Simulation summary

IrGe₂(110) [Fm3̄m], 12.5-Å-thick slab
functional: r2SCAN+SOC
WF: 4.73 eV

V₄WRu(110) [P4/mmm], 8.4-Å-thick slab
functional: HSE
WF: 4.79 eV

WMoGe₂, thin (112̄0)-oriented layer, roughly 10 Å in thickness, outermost Ge sites occupied by As
functional: GGA-PBEsol
WF: 4.38 eV

Fe2Co, (001) film, about 12 Å thick ({110} on the underlying cubic axes), with Ru for the outermost Fe
functional: GGA-PBEsol
WF: 5.45 eV